First-principles data

We ran evGW0 on B2 CaO and found that its calculated Eg is 5.87 eV. As measured, CaO (Fm-3m) has a band gap of 7.0 eV.

When Mg2Ga2Se2S3 [P1] is calculated with r²SCAN, the G is 21 GPa and the Young's modulus of elasticity is 55 GPa.

When trigonal InSiS3 [P-31m] (start: r²SCAN) is calculated with G0W0 from r²SCAN, the lowest direct Eg^QP (G0W0 from r2SCAN) is 3.52 eV and the offset of the smallest direct gap above the band gap in G0W0 starting from r2SCAN is 0.51 eV.

We ran r²SCAN, for the best-conducting or the mean polarisation on Ti2Si [I4/mcm] (remark: above a zero of ε1 at 2.39 eV that is too damped to count) and found that its ħω_p of the lowest plasmon (most conductive polarisation or polarisation average) is 18.27 eV.

When cubic BaPdSi [P2_13] is calculated with PBEsol, the enthalpy of formation is -0.78 eV per atom.

We ran r²SCAN+U on orthorhombic NaMgVO4 [Pnma] and found that its ρ_calc is 3.27 g/cc and its E_hull (compound itself excluded from the hull) is 1 meV/atom.

When CaIn2P2 [P63/mmc] is calculated with HSE06, the calculated Eg is 1.13 eV.

When monoclinic Y2GaN3 [C2/c] is calculated with r²SCAN, the enthalpy of formation is -1.35 eV per atom.

We ran r²SCAN on RaSc2F8 [C2/m] and found that its enthalpy of formation is -4.23 eV per atom.

We ran r²SCAN+rVV10 on monoclinic Sn6Se5 [C2/m] and found that its net magnetization is 0.00 μB/atom.

We ran HSE06 on Cs2Sn2O3 [Pnma] and found that its calculated Eg (direct) is 3.45 eV.

When Ruddlesden–Popper Ba3Zr2O7 is calculated with r²SCAN0, the calculated Eg is 5.88 eV.

When the (011) surface plane of monoclinic LaGaTe2 [P2_1/m] is calculated with r²SCAN, the E_vac − E_VBM is 4.79 eV.

When orthorhombic Li5AsSe4Br2 [Amm2] is calculated with r²SCAN, the ε_elec from r2SCAN is 4.69.

We ran r²SCAN+rVV10 on Sr3CdO4 [Pm-3m] and found that its atomic volume is 15.9 Å3/atom.

When trigonal SrGe2 [P-3m1] is calculated with r²SCAN, harmonic, the lowest Γ-point optical phonon frequency (r2SCAN, negative if imaginary) is 118 cm^-1, the highest Γ-point phonon frequency without LO-TO splitting (r2SCAN) is 224 cm^-1, the softest cell-doubling zone-boundary phonon in r2SCAN (imaginary frequencies given as negative) is 56 cm^-1, the softest unstable phonon frequency calculated with the r2SCAN functional (negative, or 0 if there is none) is 0 cm^-1, the highest phonon frequency calculated with r2SCAN is 230 cm^-1 and the mean vibrational frequency from the r²SCAN functional is 138 cm^-1.

We ran r²SCAN on cubic Th2IrAu [Fm-3m] and found that its net magnetization is 0.00 μB/atom.

When the (0001) surface plane of rhombohedral MgB9N [R-3m] is calculated with r²SCAN, the surface energy γ is 2.89 J/m2.

We ran r²SCAN on BaCu3As2 [C2/m] and found that its B0 is 65 GPa.

We ran r²SCAN+rVV10 on orthorhombic HgCdPCl [Pmma] and found that its net magnetization is 0.00 μB/atom.

We ran r²SCAN+rVV10 on orthorhombic LiSr3Al [Cmcm] and found that its ⟨ε2^inter⟩ (λ = 800–2500 nm) is 25.6, its average C_abs/V of a small sphere in water (λ = 700–1350 nm) is 8.4 μm² per μm³ and its average C_abs/V of a small sphere in water (λ = 400–700 nm) is 38.4 μm² per μm³.

We ran r²SCAN on tetragonal LiAg3 [I4/mmm] and found that its intrinsic resistivity at 300 K is 3.8 uOhm cm.

When monoclinic Ni3Se4O10Cl2 [C2/m] (gap: own, wavelength: 193, period: 100, width: 30, height: 150) is calculated with r²SCAN+U, with independent particles, the index of refraction of the film at 193 nm is 2.02 and the film k at 193 nm is 0.85.

We ran r²SCAN+rVV10 on ZrAl2Ge [I4/mmm] and found that its B0 is 116 GPa.